Q: What does r²SCAN+rVV10 give for Co3ScTi2 in P4/mmm, tetragonal?
A: The formation energy from the elements is -0.39 eV per atom.

Task: estimate the r2SCAN result for BInNb2 in P6_3/mmc, hexagonal.
Answer: formation energy from the elements -0.47 eV per atom

Task: estimate the r²SCAN+rVV10 result for silicon diselenide (SiSe2) in Fdd2, orthorhombic (non-spin-polarized).
Answer: calculated lowest direct bandgap 2.69 eV

Q: What does r2SCAN give for Ag32Sc31Ti in Im-3m, cubic (remark: the magnetic order is undecided)?
A: The largest site-resolved magnetic moment is 1.53 μB, the volume magnetization μ_0M is 0.02 T, the modulus of the electron spin polarization P(E_F) is 2 % and the energy of the lowest non-ferromagnetic order relative to the ferromagnetic state is -1 meV per magnetic atom.

Q: What does r²SCAN+rVV10 give for AgHf4Pd in P4/mmm, tetragonal?
A: The G is 53 GPa and the elastic modulus is 140 GPa.

Q: What does r²SCAN+rVV10 give for BiGa2Se4 in P4/nnc, tetragonal?
A: The crystal elongation from the Wulff construction is 1.691, the flatness of the equilibrium crystal shape is 1, the area fraction of the dominant facet family in the Wulff shape is 34 %, the Wulff-shape surface energy Σγ_hkl A_hkl/ΣA_hkl is 0.45 J/m^2, the E_form (5 nm NP) is -0.532 eV per atom and the sphericity of the equilibrium crystal shape is 0.92.

Task: estimate the evGW0 result for La2O5Sn in Pnma, orthorhombic.
Answer: calculated band gap 5.06 eV

Q: What does r²SCAN+U give for O5SbV in Pnma, orthorhombic?
A: The formation energy from the elements is -1.92 eV per atom.

Task: estimate the TDDFT on the F centre (PBE0, in an embedded cluster) result for BrCl4K5 in R-3m, rhombohedral.
Answer: average TD-DFT excitation energy of the F-center absorption band 2.40 eV, TD-DFT energy of the lowest component of the F-centre absorption band 2.23 eV and energy splitting ΔE of the F center's optical absorption band in TDDFT 0.26 eV

Task: estimate the G0W0 from r²SCAN result for wurtzite lithium chloride (atoms: as cut).
Answer: bandgap calculated with G0W0 9.42 eV
Measurements on LiCl (rock salt, Fm-3m) find a band gap of 9.4 eV (mostly low-temperature values).

Q: What does optB86b-vdW give for cinnabar-type mercury telluride?
A: The calculated density is 8.78 g/cc and the energy above the convex hull of competing phases is -75 meV atom⁻¹.
Experiment gives HgTe (zincblende, F-43m) a density of 8.076 g/cm³ (300 K).

Task: estimate the r2SCAN result for Ir3O8Ru in Immm, orthorhombic.
Answer: crystal elongation from the Wulff construction 1.03, flatness of the equilibrium crystal shape 1.022, area fraction of the dominant facet family in the Wulff shape 49 %, Wulff-shape surface energy Σγ_hkl A_hkl/ΣA_hkl 1.80 J/m^2, E_form (5 nm NP) -0.860 eV per atom and sphericity of the equilibrium crystal shape 0.91